DFT results

Crystal & Space group & Method & Remark & Result \\
\hline
Sm$_3$SbO$_3$ & C2/m & r2SCAN shifted to the HSE06 gap & 4f levels left out & calculated onset above band gap 0.53 eV; onset of direct absorption at 10 per μm 1.67 eV; direct absorption at 589 nm 14 per μm; efficiency of an ideal solar cell 0.5 μm thick by direct absorption 18.7 % \\
CuNaKBr$_4$ & P2$_1$/m & r2SCAN+U+rVV10 & - & largest spin moment within a sphere 0.43 μB \\
SnMnBi$_2$O$_6$ & R3 & r2SCAN+U & - & mean electron mass 0.96 m_e \\
TaTeSe & P2$_1$/m & r2SCAN+rVV10 & - & energy of formation -0.6 eV/atom \\
Na2ThP2 & P-3m1 & r2SCAN shifted to the HSE06 gap & - & calculated onset above band gap 0.27 eV; onset of direct absorption at 10 per μm 2.34 eV; direct absorption at 589 nm 0.00 per μm; efficiency of an ideal solar cell 0.5 μm thick by direct absorption 14.9 % \\
C14H20N6O8S2Zn & P-1 & r2SCAN+rVV10 & - & mean Bader basin volume (Zn) 8.9 Å³; mean Bader basin volume (C) 9.0 Å³; mean Bader basin volume (O) 17.3 Å³; mean Bader basin volume (N) 14.0 Å³; mean Bader basin volume (H) 3.7 Å³; mean Bader basin volume (S) 29.2 Å³ \\
La2NiRh4As3 & P-4m2 & r²SCAN & - & volume 18 Å³/atom \\
K4NpPu3O8 & R-3m & r2SCAN+U & - & electrons per atom (filled shells, Pu 6d) 1.2; band centre from the valence band top (filled shells, Pu 6d) -4.63 eV; electrons per atom (filled shells, Pu 5f) 5.3; band centre from the valence band top (filled shells, Pu 5f) -1.12 eV; electrons per atom (filled shells, O 2p) 4.9; band centre from the valence band top (filled shells, O 2p) -4.24 eV \\
Ti2Pd4Zn3 & C2/m & r²SCAN & - & mean interband ε2 from 800 to 2500 nm 39 \\
Fe$_4$P$_6$ON$_{12}$ & I-43m & r²SCAN & - & calculated least direct gap 1.07 eV \\
FeSbO$_2$Br & P2$_1$ & r2SCAN+U+rVV10 & - & hole mass (at 19° from the normal to the bc plane) 1.4 m_e; hole mass (at 19° from c) 3.5 m_e; hole mass (along b) 6.1 m_e \\
MnNi5Zn6 & Immm & r²SCAN & - & elastic constant (C11) 218 GPa; elastic constant (C12) 140 GPa; elastic constant (C13) 100 GPa; elastic constant (C22) 169 GPa; elastic constant (C23) 143 GPa; elastic constant (C33) 224 GPa \\
Ba3Ni2Zn4 & C2/m & r²SCAN & - & shear modulus 11.2 GPa; Young's modulus 30.5 GPa; Poisson ratio 0.36; density 5.79 g/cm³; hydrostatic bulk modulus 35.7 GPa; universal anisotropy index 0.40 \\
NiAgF$_6$ & P2$_1$/c & r2SCAN+U shifted to the HSE06 gap & - & calculated onset above band gap 0.31 eV; onset of direct absorption at 10 per μm 2.18 eV; direct absorption at 589 nm 0.81 per μm; efficiency of an ideal solar cell 0.5 μm thick by direct absorption 18.2 % \\
Pb$_7$Br$_2$F$_{12}$ & P-6 & r²SCAN & - & electron density of states mass 2.9 m_e; effective density of conduction states at 300 K 1.2e+20 per cm³; distance to the next conduction band 0.03 eV; hole mass 6.2 m_e; hole density of states mass 6.7 m_e; effective density of valence states at 300 K 4.4e+20 per cm³ \\
Sn$_3$Sb$_2$Se & P2$_1$/c & r2SCAN+rVV10 & - & electrons per atom (filled shells, Sn 5s) 1.7; band centre from the Fermi level (filled shells, Sn 5s) -6.74 eV; electrons per atom (filled shells, Sn 5p) 2.2; electrons per atom (filled shells, Sb 5s) 1.6; band centre from the Fermi level (filled shells, Sb 5s) -9.38 eV; electrons per atom (filled shells, Sb 5p) 3.4 \\
SnLiNaSe$_2$ & C2/m & r2SCAN+rVV10 shifted to the HSE06 gap & - & refractive index at long wavelengths 2.52; electronic permittivity 6.37; refractive index at 589 nm 2.87; birefringence at long wavelengths 0.170; birefringence at 589 nm 0.252; onset of direct absorption at 1 per μm 1.93 eV \\
Cu$_2$HfP$_2$ & P-3m1 & r²SCAN & - & bulk modulus 140 GPa \\
RuV$_5$Ge$_2$ & P-4m2 & r²SCAN & - & elastic constant (C11) 392 GPa; elastic constant (C12) 132 GPa; elastic constant (C13) 117 GPa; elastic constant (C33) 443 GPa; elastic constant (C44) 108 GPa; elastic constant (C66) 114 GPa \\
TiGeO$_4$ & Cmmm & r²SCAN & - & nearest neighbours (Ge–O) 1.89 Å; nearest neighbours (Ti–O) 1.93 Å \\
Na3MnSn3Se8 & R-3m & r2SCAN+rVV10 & - & mean Bader charge (Na) 0.85 e; mean Bader charge (Mn) 1.18 e; mean Bader charge (Sn) 1.30 e; mean Bader charge (Se) -0.95 e \\
Pb2(PO4)I & P21/c & r²SCAN & - & electron mass (along b) 0.37 m_e; electron mass (at 4° from the normal to the bc plane) 0.52 m_e; electron mass (at 4° from c) 1.3 m_e \\
CsV$_3$O$_{19}$P$_5$ & Cm & r2SCAN+U shifted to the HSE06 gap & - & refractive index at 589 nm (at 36° from a) 1.90; refractive index at 589 nm (at 51° from c) 1.93; refractive index at 589 nm (along b) 1.98 \\
MnCoRbCl$_6$ & P1 & r2SCAN+U+rVV10 & - & electrons per atom (filled shells, Cl 3p) 5.6; band centre from the valence band top (filled shells, Cl 3p) -2.15 eV \\
V$_2$CoSe$_4$ & C2/m & r²SCAN & - & elastic constant (C44) 60.9 GPa; elastic constant (C55) 47.9 GPa; elastic constant (C66) 31.0 GPa; elastic constant (C15) -10.2 GPa; elastic constant (C25) 7.0 GPa; elastic constant (C35) -1.4 GPa \\
Ir$_3$ScGe$_7$ & R-3c & r²SCAN & - & absorption of a small sphere in water (400 to 700 nm) 7.9 μm²/μm³; absorption of a small sphere in water (700 to 1350 nm) 2.4 μm²/μm³ \\
AlAgF$_5$ & Immm & r²SCAN & - & hole mass (along a) 1.4 m_e; hole mass (along b) 6.3 m_e \\
Rb3Y3TiSe8 & R-3m & HSE06 & - & calculated least direct gap 1.77 eV; calculated band gap with spin-orbit coupling 1.62 eV; calculated least direct gap with spin-orbit coupling 1.62 eV \\
C$_{14}$H$_{28}$Cu$_2$O$_{20}$ & P-1 & r2SCAN+rVV10 & - & mean Bader basin volume (Cu) 10.4 Å³; mean Bader basin volume (H) 2.3 Å³; mean Bader basin volume (C) 8.1 Å³; mean Bader basin volume (O) 16.1 Å³ \\
NbPtGe & Pnma & r²SCAN & - & interband ε2 (0.5 eV) 52; interband ε2 (0.75 eV) 28; interband ε2 (1 eV) 25; interband ε2 (1.25 eV) 26; interband ε2 (1.5 eV) 28; interband ε2 (2 eV) 22 \\
Ra2YPuO6 & Fm-3m & r2SCAN+U & - & energy above hull 0.0 meV/atom; density 8.66 g/cm³ \\
C$_2$H$_6$Cd$_3$I$_6$N$_2$O$_2$ & Pnnm & r2SCAN+rVV10 shifted to the HSE06 gap & - & refractive index at long wavelengths 2.01; electronic permittivity 4.05; refractive index at 589 nm 2.09; birefringence at long wavelengths 0.007; birefringence at 589 nm 0.008; Abbe number 18 \\